Within r²SCAN, SnGa2Sr (Pnma) is found to have a Re(ε) at 633 nm of -3.8 and an Im(ε) at 633 nm of 28.
KRh2SbAs (I4mm) was studied in r²SCAN, where its Re(ε) at 633 nm equals 11 and its Im(ε) at 633 nm equals 11.
Within r²SCAN, Bi2NiNb4 (I4/mcm) is found to have a Re(ε) at 633 nm of 6.8 and an Im(ε) at 633 nm of 27.
Sc2Ca2Sb2P (I4/mmm) was studied in r2SCAN+rVV10, where its Re(ε) at 633 nm equals 11 and its Im(ε) at 633 nm equals 9.2.
YPd2Cu2Ag (Imm2) was studied in r²SCAN, where its Re(ε) at 633 nm equals -5.3 and its Im(ε) at 633 nm equals 22.
Within r²SCAN, Pt2TaGa (P4/mmm) is found to have a Re(ε) at 633 nm of -3.8 and an Im(ε) at 633 nm of 17.
La3CO2 (P-3m1) was studied in r²SCAN, where its Re(ε) at 633 nm equals 3.1 and its Im(ε) at 633 nm equals 3.7.
Al2Pt4MnMg (R-3m) was studied in r²SCAN, where its Re(ε) at 633 nm equals -7.9 and its Im(ε) at 633 nm equals 9.5.
AlCu2S3 (Cc) was studied in r²SCAN, where its Re(ε) at 633 nm equals 2.6 and its Im(ε) at 633 nm equals 0.66.
Within r²SCAN, NiScB4 (Pbam) is found to have a Re(ε) at 633 nm of 4.3 and an Im(ε) at 633 nm of 13.
In2Au2Sr (I4/mmm) was studied in r²SCAN, where its Re(ε) at 633 nm equals -14 and its Im(ε) at 633 nm equals 17.
Within r²SCAN, Y8P3NSe4 (R-3m) is found to have a Re(ε) at 633 nm of 1.7 and an Im(ε) at 633 nm of 3.1.
Within r²SCAN, In3AuSr2 (Fmmm) is found to have a Re(ε) at 633 nm of -9.1 and an Im(ε) at 633 nm of 17.
Bi2Sc2Sr2P (I4/mmm) was studied in r2SCAN+rVV10, where its Re(ε) at 633 nm equals 10 and its Im(ε) at 633 nm equals 11.
terbium dialuminide (Fd-3m) was studied in r²SCAN, where its Re(ε) at 633 nm equals 4.4 and its Im(ε) at 633 nm equals 37.
Ga5Cu7Zr (Imm2) was studied in r²SCAN, where its Re(ε) at 633 nm equals -5.0 and its Im(ε) at 633 nm equals 22.